First-principles data

1. RuSe$_2$ in No. 205: LDA (remark: doubtful: it includes the strain energy of another functional's geometry) E$_f$ -0.5 eV per atom; vs lab value: formation enthalpy = -175.3 kJ/mol (298 K)
2. alpha-VSr$_2$O$_4$(001) surface, 19.2 Å thin film: PBE workfunction 1.9 eV
3. Ti2CN in P-1, neutral Ti vacancy (next to 3 C and 3 N), 32-atom cell: PBEsol average outward displacement of the defect's nearest neighbors 0.070 angstrom, maximum change in position of a host atom 0.103 angstrom
4. InLiTe$_2$ in No. 156, V$_\text{Li}^{0}$, 36-atom host supercell: PBEsol (remark: doubtful) net spin magnetic moment per cell 0.478 μ_B, highest spin moment of any atom 0.056 μ_B
5. MoCaBa$_2$O$_6$(110) surface in No. 225, 12.0 Å thin film: vdW-DF CBM depth below vacuum 2.8 eV
6. Al$_4$GaAs$_5$(100) surface in No. 82, 13.5 Å thin film: PBEsol γ$_{surf}$ 1.3 J/m2
7. InSc$_3$YN$_5$ in No. 8, V$_\text{Sc}^{0}$ (site 3 of 3), 30-atom host supercell: LDA average outward displacement of the defect's nearest neighbors 0.177 angstrom, maximum change in position of a host atom 0.223 angstrom
8. alpha′-InAg$_3$(111) surface, 9.8 Å thin film: PBE average distance from each atom to its closest neighbor 2.968 angstrom, film thickness (nucleus to nucleus) 7.891 angstrom, smallest interatomic separation 2.959 angstrom
9. RuTiTaHfO$_8$ in No. 2: PBEsol near-Fermi-level density of states (DOS, window half-width ≈ 0.4 eV) 0.354 states/eV per atom, spin polarisation in the vicinity of the Fermi level -62.90 %, highest spin moment of any atom 0.794 μ_B
10. Ba2BiSbO4Cl2 in Amm2, neutral Cl vacancy (21-fold site), 30-atom cell, from the pure elements: PBEsol (remark: doubtful: it includes the strain energy of another functional's geometry) formation enthalpy 4.1 eV
11. RhGe in Pnma, (100) surface, 11.3 Å film: PBEsol average distance from each atom to its closest neighbor 2.448 angstrom, film thickness (nucleus to nucleus) 10.34 angstrom, smallest interatomic separation 2.420 angstrom
12. TiHf$_2$S$_6$ in No. 12, 2D sheet, 1 monolayer: PBE+D3(BJ) energy of cleavage 0.4 J/m2
13. Zr$_2$As$_3$Se in No. 99, V$_\text{As}^{0}$ (8-fold site), 24-atom host supercell: PBE near-Fermi-level density of states (DOS, window half-width ≈ 0.4 eV) 0.271 states/eV per atom
14. CoNbTe$_2$, Ni$_\text{Co}$ in a sheet, 1 out of 8: PBE (remark: doubtful: it includes the strain energy of another functional's geometry) substitution energy E$_{sub}$ -0.5 eV
15. Al$_2$InP$_2$As in No. 156, Si$_\text{P}$ (next to 4 Al), 1 out of 8: PBEsol length of lattice vector a 3.997 angstrom, unit-cell edge length c 9.968 angstrom, average distance from the impurity site to the 4 nearest atoms 2.418 angstrom, relative change in volume per atom 0.712 %
16. CuAg4Al in Pm: PET-MAD-S 1.6 (machine-learned potential) volume 16 A^3/atom
17. In$_2$SeS in No. 160, 2D sheet, 1 monolayer: HSE06@PBE (remark: doubtful) valence band maximum below the vacuum level 6.8 eV
18. Ag$_2$LiBr$_3$(010) surface in No. 65, 8.4 Å thin film: WC CBM depth below vacuum 3.9 eV
19. NiCo$_5$FePt in No. 71: revPBE theoretical band gap 0.0 eV
20. NiRu in P4/mmm, (101) surface, 10.5 Å film: AM05 near-Fermi-level density of states (DOS, window half-width ≈ 0.2 eV) 1.489 states/eV per atom
21. hcp Y in P63/mmc, (10-10) surface, 15.6 Å film: LDA near-Fermi-level density of states (DOS, window half-width ≈ 0.2 eV) 1.940 states/eV per atom
22. Na$_2$PS$_3$ in No. 12, P$_\text{i}^{0}$, 36-atom host supercell: PBEsol net spin magnetic moment per cell 1 μ_B, highest spin moment of any atom 0.283 μ_B
23. orthorhombic BaH$_2$(001) surface, 15.5 Å thin film: PBEsol CBM depth below vacuum 1.2 eV
24. zinc blende AlP(110) surface in No. 216, 17.4 Å thin film: TPSS CBM depth below vacuum 4.5 eV
25. Ga$_3$Sc$_5$O$_{12}$ in No. 146: MACE-MPA-0 (machine-learned potential) Voigt–Reuss–Hill shear modulus 75.31 GPa, VRH-averaged elastic modulus E 196.5 GPa, max. Γ phonon freq. (computed cell) 663.2 cm⁻¹, excess enthalpy over a mechanical mixture of R-3c Sc$_2$O$_3$ and R-3c Ga$_2$O$_3$ 24.73 meV atom⁻¹
26. NiFe$_2$, thin film exposing the (10-10) face, film thickness ~10 Å, {211}-oriented with respect to the parent cubic axes, Mn in place of the outermost Fe: PBE near-Fermi-level density of states (DOS, window half-width ≈ 0.2 eV) 1.109 states/eV per atom, spin polarisation in the vicinity of the Fermi level -61.59 %, highest spin moment of any atom 3.579 μ_B
27. cubic CoSe2 in Pa-3, (001) surface, 8.8 Å film: PBE magnetization M 0.1 μB/atom
28. Pd$_2$Si in No. 157: PBE length of lattice vector a 6.519 angstrom, unit-cell edge length c 3.536 angstrom
29. GaAlAs$_2$ in No. 119, Se$_\text{As}$ (next to 2 Al and 2 Ga), 1 out of 16: PBE (remark: doubtful: it includes the strain energy of another functional's geometry) substitution energy E$_{sub}$ 0.3 eV
30. cubic InN(110) surface, 7.1 Å thin film: r2SCAN+D3(BJ) valence band maximum below the vacuum level 5.5 eV
31. α-AgF$_2$ in No. 61, 2D sheet, 2 monolayers: PBEsol+D3(BJ) near-Fermi-level density of states (DOS, window half-width ≈ 0.2 eV) 0.513 states/eV per atom
32. Ta$_5$Zr$_2$C$_7$ in No. 2: PBEsol length of lattice vector a 3.177 angstrom, lattice constant b 5.510 angstrom, unit-cell edge length c 9.546 angstrom